formula, symmetry, system, functional, remark, result
orthorhombic Cd₅S₃Te₂, No. 44, -, MS-B86bl, -, m_e* 0.10 m0
orthorhombic V₂Rh₃Pt intermetallic, No. 65, -, r2SCAN, -, density of states within about 0.4 eV of the Fermi energy 0.886 states/eV per atom
monoclinic HfV₂SnS₈ (hafnium vanadium tin sulfide), No. 6, -, BEEF-vdW, doubtful: it relaxed to a cell whose proportions differ from the given one's by over 8%, net magnetization 0.17 μB/atom
Sc3P, Pnma, -, r2SCAN, -, unit-cell parameter a 6.788 angstrom; unit cell dimension b 8.437 angstrom; unit cell dimension c 5.766 angstrom
InGa2Te3, Cm, "sheet, 1 layer", PBEsol+D3, -, IP 4.89 eV
tetragonal LaIrCoSi₂ (lanthanum iridium cobalt silicide), No. 119, "Zn_Co, 1 of 5 replaced", MS-PBEl, doubtful: it includes the strain energy of another functional's geometry, substitution energy E_sub 1.10 eV
SiC, R3m, "sheet, 1 layer", r2SCAN+rVV10, -, reciprocal of the direction-averaged inverse hole effective mass 0.480 m0
monoclinic MoZnO₄, -, "As_Zn, 1 of 4 replaced", BEEF-vdW, "doubtful: differences from other cells or methods may come from unequal k-meshes, smearings or other settings", maximum local spin moment 0.689 μ_B
monoclinic MgHgZn₄Te₆ (magnesium mercury zinc telluride), No. 8, "neutral Cuᵢ, 36-atom host supercell, chemical potentials taken from the elemental phases", HSE06, doubtful: it includes the strain energy of another functional's geometry, ΔE_f 1.96 eV
Rb2Se5, C2/m, -, r2SCAN, -, m_e* 0.65 m0
orthorhombic SrFeGa₄ intermetallic, No. 51, -, r2SCAN, -, density of states within about 0.4 eV of the Fermi energy 0.401 states/eV per atom; spin polarization ratio near the Fermi energy -34.69 %; maximum local spin moment 1.923 μ_B
orthorhombic SrRh₂Ga₂ intermetallic, No. 70, "(010) face, 10.5 Å thin film", HSE06, -, WF 3.86 eV